Within HSE06 + Boltzmann transport with a constant mean free path, Pt2Al3 (P-3m1) (r2SCAN structure) (remark: the same calculation in r2SCAN missed its lab check) is found to have a weak-field ordinary Hall coefficient at 295 K with the magnetic field along the a axis of 4.12 ×10⁻¹⁰ m³/C, a weak-field ordinary Hall constant at 295 K for a c-axis field (positive if hole-like) of 4.81 ×10⁻¹⁰ m³/C and an ordinary Hall coefficient R0 in the weak-field limit at 295 K, averaged over directions (negative for electron-like carriers) of 4.35 ×10⁻¹⁰ m³/C.
Lu3Pd4 (R-3) (r2SCAN structure) was studied in PBEsol + Boltzmann transport with a constant relaxation time (remark: the same calculation in r2SCAN missed its lab check on Hall coefficients for a constant mean free path; the mean Hall coefficient's sign depends on the scattering that is assumed), where its weak-field ordinary Hall coefficient at 295 K with the magnetic field along the a axis equals -1.93 ×10⁻¹⁰ m³/C, its weak-field ordinary Hall constant at 295 K for a c-axis field (positive if hole-like) equals -1.10 ×10⁻¹⁰ m³/C and its ordinary Hall coefficient R0 in the weak-field limit at 295 K, averaged over directions (negative for electron-like carriers) equals -1.66 ×10⁻¹⁰ m³/C.
Within PBEsol + Boltzmann transport with a constant relaxation time, B2 AuZn (r2SCAN-optimized geometry) (remark: the same calculation in r2SCAN missed its lab check on Hall coefficients for a constant mean free path; the lattice has imaginary phonons at 295 K in one or more functionals) is found to have an ordinary Hall coefficient R0 in the weak-field limit at 295 K (negative for electron-like carriers) of 0.153 ×10⁻¹⁰ m³/C.
Heusler Ni2TiGa (Fm-3m, cubic) (r2SCAN-optimized geometry) was studied in PBEsol + Boltzmann transport with a constant mean free path (remark: the same calculation in r2SCAN missed its lab check; the lattice has imaginary phonons at 295 K in one or more functionals; the mean Hall coefficient's sign depends on the scattering that is assumed), where its ordinary Hall coefficient R0 in the weak-field limit at 295 K (negative for electron-like carriers) equals -0.080 ×10⁻¹⁰ m³/C.
Within HSE06 + Boltzmann transport with a constant relaxation time, tetragonal CaIn (I4/mmm, tetragonal) (r2SCAN-optimized geometry) (remark: the same calculation in r2SCAN missed its lab check on Hall coefficients for a constant mean free path; a component's sign depends on the scattering that is assumed; so anisotropic that a polycrystal's value can lie far from the mean) is found to have a weak-field ordinary Hall coefficient at 295 K with the magnetic field along the a axis of 0.972 ×10⁻¹⁰ m³/C, a weak-field ordinary Hall constant at 295 K for a c-axis field (positive if hole-like) of 1.72 ×10⁻¹⁰ m³/C and an ordinary Hall coefficient R0 in the weak-field limit at 295 K, averaged over directions (negative for electron-like carriers) of 1.22 ×10⁻¹⁰ m³/C.
orthorhombic HfOsSi (Ima2, orthorhombic) (r²SCAN geometry, c < a < b setting) was studied in r2SCAN with spin–orbit coupling + Boltzmann transport with a constant relaxation time (remark: the same calculation in r2SCAN missed its lab check on Hall coefficients for a constant mean free path; so anisotropic that a polycrystal's value can lie far from the mean), where its weak-field ordinary Hall coefficient at 295 K with the magnetic field along the a axis equals 5.33 ×10⁻¹⁰ m³/C, its ordinary Hall coefficient R0 at 295 K in a weak field parallel to b (negative for electron-like carriers) equals 3.56 ×10⁻¹⁰ m³/C, its weak-field ordinary Hall constant at 295 K for a c-axis field (positive if hole-like) equals -5.60 ×10⁻¹⁰ m³/C and its ordinary Hall coefficient R0 in the weak-field limit at 295 K, averaged over directions (negative for electron-like carriers) equals 1.10 ×10⁻¹⁰ m³/C.
Within HSE06 + Boltzmann transport with a constant relaxation time, orthorhombic CaNiIn4 (Cmcm, orthorhombic) (r²SCAN geometry, a < c < b setting) (remark: the same calculation in r2SCAN missed its lab check on Hall coefficients for a constant mean free path) is found to have a weak-field ordinary Hall coefficient at 295 K with the magnetic field along the a axis of 0.089 ×10⁻¹⁰ m³/C, an ordinary Hall coefficient R0 at 295 K in a weak field parallel to b (negative for electron-like carriers) of 0.932 ×10⁻¹⁰ m³/C, a weak-field ordinary Hall constant at 295 K for a c-axis field (positive if hole-like) of 2.48 ×10⁻¹⁰ m³/C and an ordinary Hall coefficient R0 in the weak-field limit at 295 K, averaged over directions (negative for electron-like carriers) of 1.17 ×10⁻¹⁰ m³/C.
Within PBEsol + Boltzmann transport with a constant mean free path, cubic LuRu (Pm-3m, cubic) (r2SCAN-optimized geometry) (remark: the same calculation in r2SCAN missed its lab check) is found to have an ordinary Hall coefficient R0 in the weak-field limit at 295 K (negative for electron-like carriers) of 1.15 ×10⁻¹⁰ m³/C.
Within LAK + Boltzmann transport with a constant mean free path, cubic LiMgPdSb (F-43m, cubic) (r2SCAN-optimized geometry) (remark: the same calculation in r2SCAN missed its lab check; the lattice has imaginary phonons at 295 K in one or more functionals) is found to have an ordinary Hall coefficient R0 in the weak-field limit at 295 K (negative for electron-like carriers) of 6.35 ×10⁻¹⁰ m³/C.
cubic ZrSb (P213, cubic) (r2SCAN-optimized geometry) was studied in r2SCAN with spin–orbit coupling + Boltzmann transport with a constant relaxation time (remark: the same calculation in r2SCAN missed its lab check on Hall coefficients for a constant mean free path; the mean Hall coefficient's sign depends on the scattering that is assumed), where its ordinary Hall coefficient R0 in the weak-field limit at 295 K (negative for electron-like carriers) equals -1.06 ×10⁻¹⁰ m³/C.
LuNiGe3 (Cmmm) (r2SCAN structure, axes c < a < b) was studied in PBEsol + Boltzmann transport with a constant relaxation time (remark: the same calculation in r2SCAN missed its lab check on Hall coefficients for a constant mean free path; a component's sign depends on the scattering that is assumed; so anisotropic that a polycrystal's value can lie far from the mean), where its weak-field ordinary Hall coefficient at 295 K with the magnetic field along the a axis equals 1.34 ×10⁻¹⁰ m³/C, its ordinary Hall coefficient R0 at 295 K in a weak field parallel to b (negative for electron-like carriers) equals 2.23 ×10⁻¹⁰ m³/C, its weak-field ordinary Hall constant at 295 K for a c-axis field (positive if hole-like) equals 1.01 ×10⁻¹⁰ m³/C and its ordinary Hall coefficient R0 in the weak-field limit at 295 K, averaged over directions (negative for electron-like carriers) equals 1.53 ×10⁻¹⁰ m³/C.
Within r2SCAN with spin–orbit coupling + Boltzmann transport with a constant mean free path, cubic Sc2Ir (Fd-3m, cubic) (r2SCAN-optimized geometry) (remark: the same calculation in r2SCAN missed its lab check) is found to have an ordinary Hall coefficient R0 in the weak-field limit at 295 K (negative for electron-like carriers) of -4.84 ×10⁻¹⁰ m³/C.
hexagonal LiIr (P-6m2, hexagonal) was studied in r2SCAN + Boltzmann transport with electron-phonon scattering (remark: this method missed its lab check on Hall coefficients for a constant mean free path; so anisotropic that a polycrystal's value can lie far from the mean; numerically unsure, as it hardly conducts in one direction), where its weak-field ordinary Hall coefficient at 295 K with the magnetic field along the a axis equals 0.585 ×10⁻¹⁰ m³/C, its weak-field ordinary Hall constant at 295 K for a c-axis field (positive if hole-like) equals 2.22 ×10⁻¹⁰ m³/C and its ordinary Hall coefficient R0 in the weak-field limit at 295 K, averaged over directions (negative for electron-like carriers) equals 1.13 ×10⁻¹⁰ m³/C.
Within LAK + Boltzmann transport with a constant mean free path, AuCu3-type LaPd3 (r2SCAN-optimized geometry) (remark: the same calculation in r2SCAN missed its lab check) is found to have an ordinary Hall coefficient R0 in the weak-field limit at 295 K (negative for electron-like carriers) of 1.23 ×10⁻¹⁰ m³/C.
Within HSE06 + Boltzmann transport with a constant mean free path, tetragonal Lu2Pd2In (P4/mbm, tetragonal) (r2SCAN-optimized geometry) (remark: the same calculation in r2SCAN missed its lab check) is found to have a weak-field ordinary Hall coefficient at 295 K with the magnetic field along the a axis of -1.86 ×10⁻¹⁰ m³/C, a weak-field ordinary Hall constant at 295 K for a c-axis field (positive if hole-like) of -10.6 ×10⁻¹⁰ m³/C and an ordinary Hall coefficient R0 in the weak-field limit at 295 K, averaged over directions (negative for electron-like carriers) of -4.76 ×10⁻¹⁰ m³/C.
orthorhombic Rh8Zn5B4 (Cmmm, orthorhombic) (r²SCAN geometry, c < a < b setting) was studied in HSE06 + Boltzmann transport with a constant relaxation time (remark: the same calculation in r2SCAN missed its lab check on Hall coefficients for a constant mean free path; so anisotropic that a polycrystal's value can lie far from the mean), where its weak-field ordinary Hall coefficient at 295 K with the magnetic field along the a axis equals 3.23 ×10⁻¹⁰ m³/C, its ordinary Hall coefficient R0 at 295 K in a weak field parallel to b (negative for electron-like carriers) equals 1.56 ×10⁻¹⁰ m³/C, its weak-field ordinary Hall constant at 295 K for a c-axis field (positive if hole-like) equals -0.403 ×10⁻¹⁰ m³/C and its ordinary Hall coefficient R0 in the weak-field limit at 295 K, averaged over directions (negative for electron-like carriers) equals 1.46 ×10⁻¹⁰ m³/C.
Within HSE06 + Boltzmann transport with a constant mean free path, HfPdGe (P21/m) (r2SCAN structure, axes b < a < c) (remark: the same calculation in r2SCAN missed its lab check; so anisotropic that a polycrystal's value can lie far from the mean) is found to have an ordinary Hall coefficient R0 in the weak-field limit at 295 K, averaged over directions (negative for electron-like carriers) of 11.1 ×10⁻¹⁰ m³/C.
AlB2-type LuB2 (r2SCAN-optimized geometry) was studied in r2SCAN + Boltzmann transport with a constant relaxation time (remark: this method missed its lab check on Hall coefficients for a constant mean free path), where its weak-field ordinary Hall coefficient at 295 K with the magnetic field along the a axis equals 0.821 ×10⁻¹⁰ m³/C, its weak-field ordinary Hall constant at 295 K for a c-axis field (positive if hole-like) equals 0.012 ×10⁻¹⁰ m³/C and its ordinary Hall coefficient R0 in the weak-field limit at 295 K, averaged over directions (negative for electron-like carriers) equals 0.551 ×10⁻¹⁰ m³/C.
YIrGe2 (Immm) (r2SCAN structure, axes a < b < c) was studied in HSE06 + Boltzmann transport with a constant relaxation time (remark: the same calculation in r2SCAN missed its lab check on Hall coefficients for a constant mean free path; so anisotropic that a polycrystal's value can lie far from the mean), where its weak-field ordinary Hall coefficient at 295 K with the magnetic field along the a axis equals -18.9 ×10⁻¹⁰ m³/C, its ordinary Hall coefficient R0 at 295 K in a weak field parallel to b (negative for electron-like carriers) equals 4.59 ×10⁻¹⁰ m³/C, its weak-field ordinary Hall constant at 295 K for a c-axis field (positive if hole-like) equals 3.87 ×10⁻¹⁰ m³/C and its ordinary Hall coefficient R0 in the weak-field limit at 295 K, averaged over directions (negative for electron-like carriers) equals -3.49 ×10⁻¹⁰ m³/C.
Within HSE06 + Boltzmann transport with a constant relaxation time, orthorhombic Y3Ru (Pnma, orthorhombic) (r²SCAN geometry, c < a < b setting) (remark: the same calculation in r2SCAN missed its lab check on Hall coefficients for a constant mean free path) is found to have a weak-field ordinary Hall coefficient at 295 K with the magnetic field along the a axis of -2.69 ×10⁻¹⁰ m³/C, an ordinary Hall coefficient R0 at 295 K in a weak field parallel to b (negative for electron-like carriers) of -5.04 ×10⁻¹⁰ m³/C, a weak-field ordinary Hall constant at 295 K for a c-axis field (positive if hole-like) of 2.88 ×10⁻¹⁰ m³/C and an ordinary Hall coefficient R0 in the weak-field limit at 295 K, averaged over directions (negative for electron-like carriers) of -1.62 ×10⁻¹⁰ m³/C.
Zr5CuSn3 (P63/mcm) (r2SCAN structure) was studied in LAK + Boltzmann transport with a constant relaxation time (remark: the same calculation in r2SCAN missed its lab check on Hall coefficients for a constant mean free path; a component's sign depends on the scattering that is assumed; may not be converged; so anisotropic that a polycrystal's value can lie far from the mean), where its weak-field ordinary Hall coefficient at 295 K with the magnetic field along the a axis equals -1.18 ×10⁻¹⁰ m³/C, its weak-field ordinary Hall constant at 295 K for a c-axis field (positive if hole-like) equals 2.57 ×10⁻¹⁰ m³/C and its ordinary Hall coefficient R0 in the weak-field limit at 295 K, averaged over directions (negative for electron-like carriers) equals 0.068 ×10⁻¹⁰ m³/C.
orthorhombic Mg2Au (Pnma, orthorhombic) (crystal structure from r2SCAN, cell edges b, a, c in order of increasing length) was studied in LAK + Boltzmann transport with a constant mean free path (remark: the same calculation in r2SCAN missed its lab check; a component's sign depends on the scattering that is assumed), where its weak-field ordinary Hall coefficient at 295 K with the magnetic field along the a axis equals 0.155 ×10⁻¹⁰ m³/C, its ordinary Hall coefficient R0 at 295 K in a weak field parallel to b (negative for electron-like carriers) equals -0.275 ×10⁻¹⁰ m³/C, its weak-field ordinary Hall constant at 295 K for a c-axis field (positive if hole-like) equals 1.24 ×10⁻¹⁰ m³/C and its ordinary Hall coefficient R0 in the weak-field limit at 295 K, averaged over directions (negative for electron-like carriers) equals 0.374 ×10⁻¹⁰ m³/C.
tetragonal BaNi2P2 (I4/mmm, tetragonal) (r2SCAN-optimized geometry) was studied in r2SCAN with spin–orbit coupling + Boltzmann transport with a constant mean free path (remark: the same calculation in r2SCAN missed its lab check; a component's sign depends on the scattering that is assumed; so anisotropic that a polycrystal's value can lie far from the mean), where its weak-field ordinary Hall coefficient at 295 K with the magnetic field along the a axis equals -1.18 ×10⁻¹⁰ m³/C, its weak-field ordinary Hall constant at 295 K for a c-axis field (positive if hole-like) equals 0.403 ×10⁻¹⁰ m³/C and its ordinary Hall coefficient R0 in the weak-field limit at 295 K, averaged over directions (negative for electron-like carriers) equals -0.650 ×10⁻¹⁰ m³/C.
antiperovskite La3AlC (r2SCAN-optimized geometry) was studied in r2SCAN + Boltzmann transport with a constant mean free path (remark: this method missed its lab check; the bands' parts of the mean Hall coefficient nearly cancel, so unequal scattering could change even its sign), where its ordinary Hall coefficient R0 in the weak-field limit at 295 K (negative for electron-like carriers) equals 1.17 ×10⁻¹⁰ m³/C.